Computed values

AuSi7(P2O7)8 [P-1] was studied in r²SCAN (remark: the magnetic order is undecided), where its total magnetic moment per atom equals 0.01 Bohr magnetons per atom. Within r²SCAN, FePt [No. 51] is found to have a total magnetic moment per atom of 1.81 Bohr magnetons per atom. Measurements on FePt (L1_0, P4/mmm) find a saturation moment per atom of 1.7 μB (approximate value, magnetometry). Within r²SCAN, KCu2PaSe4 [Cm] is found to have a total magnetic moment per atom of 0.00 Bohr magnetons per atom. Within r²SCAN, NaCo3Se3 [No. 176] is found to have a total magnetic moment per atom of 0.00 Bohr magnetons per atom. Within r²SCAN, Rb8Mo3O12(AsO4) [No. 2] (remark: the magnetic order is undecided) is found to have a total magnetic moment per atom of 0.04 Bohr magnetons per atom. Mg15BAsS15 [R3m] was studied in r2SCANh, where its total magnetic moment per atom equals 0.00 Bohr magnetons per atom. Ti7Rh10Ga3 [Cm] was studied in r²SCAN, where its total magnetic moment per atom equals 0.00 Bohr magnetons per atom. Within r²SCAN, BiSc6Se4 [No. 63] is found to have a total magnetic moment per atom of 0.00 Bohr magnetons per atom.